clean W(110) surface, reaction [C2H3O2]* + HfCp(NMe2)3 → NMe2* + [C2H3O2]Hf(C5H5)(NMe2)2* (HfCp(NMe2)3 = (cyclopentadienyl)tris(dimethylamido)hafnium) at a full inhibitor layer of acetic acid (bound by AcOH → C2H3O2* + ½ H2; 7.4 per nm²), less one molecule per cell,, surface cell area 1.48 nm², p = 10 Pa / transition-state theory on rev-vdW-DF2//r2SCAN+rVV10 (remark: not checked against measurements; from a constrained structure, not a true saddle; the final products' energy is unknown; with estimated vibrations) / log10(r_net / s⁻¹) per site at 150 °C, competing reactions neglected: -81.1 / log10(r_net / s⁻¹) per site at 250 °C, competing reactions neglected: -67.0 / log10(r_net / s⁻¹) per site at 350 °C, competing reactions neglected: -57.3
amorphous Si3N4 with 4.3×10¹⁴ cm⁻² NH2 and 4.3×10¹⁴ cm⁻² NH, reaction RuO4 → RuO4* (in which the surface's Si-N bond parts) at a full inhibitor layer of hexafluoroacetylacetone (enol) (bound by Hhfac + NH2* → C5HO2F6* + NH3; 1.7 per nm²), surface cell area 1.16 nm², p = 10 Pa / transition-state theory on rev-vdW-DF2//r2SCAN+rVV10 (remark: not checked against measurements; a structure isn't fully relaxed; from a constrained structure, not a true saddle; its edge-sharing tetrahedra may be unusually reactive; one patch of a glass that a learned potential made; the final products' energy is unknown; the slab has a lower form; with estimated vibrations) / log10(r_net / s⁻¹) per site at 150 °C, competing reactions neglected: -32.5 / log10(r_net / s⁻¹) per site at 250 °C, competing reactions neglected: -26.1 / log10(r_net / s⁻¹) per site at 350 °C, competing reactions neglected: -21.7
amorphous SiO2 with 4.1×10¹⁴ OH/cm², reaction O-H* + RuCp2 → O-Ru(C5H5)* + CpH (RuCp2 = bis(cyclopentadienyl)ruthenium) at a full inhibitor layer of bis(dimethylamino)dimethylsilane (bound by SiMe2(NMe2)2 + H* → SiC4H12N* + C2H7N; 2.1 per nm²), surface cell area 1.45 nm², p = 10 Pa / transition-state theory on HSE06-D3(BJ)//r2SCAN+rVV10 (remark: not checked against measurements; an unconfirmed saddle; one patch of a glass that a learned potential made; the separated products may be too high; the slab has a lower form; with estimated vibrations) / log10(r_net / s⁻¹) per site at 150 °C, competing reactions neglected: -23.9 / log10(r_net / s⁻¹) per site at 250 °C, competing reactions neglected: -19.5 / log10(r_net / s⁻¹) per site at 350 °C, competing reactions neglected: -16.4
clean Ru(0001) surface, reaction [C5H6O2]H* + RuCp2 → [C5H6O2]Ru(C5H5)* + CpH (RuCp2 = bis(cyclopentadienyl)ruthenium) at a full inhibitor layer of acetylacetone (enol) (bound by Hacac → C5H7O2* + ½ H2; 2.5 per nm²), surface cell area 1.57 nm², p = 10 Pa / transition-state theory on optB88-vdW//r2SCAN+rVV10 (remark: not checked against measurements; the product can fall back, so it assumes a further step that takes 1 s; with estimated vibrations) / log10(r_net / s⁻¹) per site at 150 °C, competing reactions neglected: -20.3 / log10(r_net / s⁻¹) per site at 250 °C, competing reactions neglected: -16.2 / log10(r_net / s⁻¹) per site at 350 °C, competing reactions neglected: -13.1
amorphous HfO2 with 6.7×10¹⁴ OH/cm², reaction C6H13S* → C6H12 + S* + H* at a full inhibitor layer of hexanethiol (bound by HexSH + OH* → C6H13S* + H2O; 4.2 per nm²), 1.19 nm² surface unit cell / transition-state theory on r2SCAN+rVV10 (remark: this method missed its lab check on layers' densities and losses; one patch of a glass that a learned potential made; the loss may only thin the layer; with estimated vibrations) / log10(r_net / s⁻¹) per site at 150 °C, competing reactions neglected: -11.2 / log10(r_net / s⁻¹) per site at 250 °C, competing reactions neglected: -6.6 / log10(r_net / s⁻¹) per site at 350 °C, competing reactions neglected: -3.5 / log10(r_net / s⁻¹) per site at 450 °C, competing reactions neglected: -1.2
clean (100) surface of TiN, reaction [C5H7O2]* + Mo(NtBu)2(NMe2)2 → NMe2* + [C5H7O2]Mo(NtBu)2(NMe2)* (Mo(NtBu)2(NMe2)2 = bis(tert-butylimido)bis(dimethylamido)molybdenum) at a full inhibitor layer of acetylacetone (enol) (bound by Hacac → C5H7O2* + ½ H2; 3.4 per nm²), less one molecule per cell,, surface cell area 1.78 nm², p = 10 Pa / transition-state theory on rev-vdW-DF2//r2SCAN+rVV10 (remark: not checked against measurements; an unconfirmed saddle; other bonds change too; with estimated vibrations) / log10(r_net / s⁻¹) per site at 150 °C, competing reactions neglected: -37.1 / log10(r_net / s⁻¹) per site at 250 °C, competing reactions neglected: -31.4 / log10(r_net / s⁻¹) per site at 350 °C, competing reactions neglected: -27.5
amorphous Al2O3 with 7.2×10¹⁴ OH/cm², reaction O-[C3H9Si]* + Hf(NMe2)4 → O-Hf(NMe2)3* + [C3H9Si]NMe2 (Hf(NMe2)4 = tetrakis(dimethylamido)hafnium) at a full inhibitor layer of (dimethylamino)trimethylsilane (bound by SiMe3(NMe2) + H* → SiC3H9* + C2H7N; 2.7 per nm²), surface cell area 1.11 nm², p = 10 Pa / transition-state theory on rev-vdW-DF2//r2SCAN+rVV10 (remark: not checked against measurements; from a constrained structure, not a true saddle; one patch of a glass that a learned potential made; the slab has a lower form; the true top may be higher; with estimated vibrations) / log10(r_net / s⁻¹) per site at 150 °C, competing reactions neglected: -26.3 / log10(r_net / s⁻¹) per site at 250 °C, competing reactions neglected: -22.3 / log10(r_net / s⁻¹) per site at 350 °C, competing reactions neglected: -19.6
clean Mo(110) surface, reaction Mo(PhEt)2 → C16H19Mo* + H* (by C-H scission; Mo(PhEt)2 = bis(ethylbenzene)molybdenum) at a full inhibitor layer of (dimethylamino)trimethylsilane (bound by SiMe3(NMe2) → SiC5H14N* + ½ H2; 2.0 per nm²), less one molecule per cell,, surface cell area 1.54 nm², p = 10 Pa / transition-state theory on rev-vdW-DF2//r2SCAN+rVV10 (remark: not checked against measurements; a structure isn't fully relaxed; assumes that the H is carried off; with estimated vibrations) / log10(r_net / s⁻¹) per site at 150 °C, competing reactions neglected: 4.2 / log10(r_net / s⁻¹) per site at 250 °C, competing reactions neglected: 4.1 / log10(r_net / s⁻¹) per site at 350 °C, competing reactions neglected: 4.1
bare Cu(111), reaction Hf(NMe2)4 → C8H23HfN4* + H* (by C-H scission; Hf(NMe2)4 = tetrakis(dimethylamido)hafnium) at a full inhibitor layer of (dimethylamino)dimethyl(octyl)silane (bound by SiMe2(nOct)(NMe2) → SiC12H28N* + ½ H2; 1.3 per nm²), less one molecule per cell,, 1.48 nm² cell, gas at 10 Pa / transition-state theory on optB88-vdW//r2SCAN+rVV10 (remark: not checked against measurements; assumes that the H is carried off; with estimated vibrations) / log10(r_net / s⁻¹) per site at 150 °C, competing reactions neglected: 2.9 / log10(r_net / s⁻¹) per site at 250 °C, competing reactions neglected: 1.5 / log10(r_net / s⁻¹) per site at 350 °C, competing reactions neglected: 0.4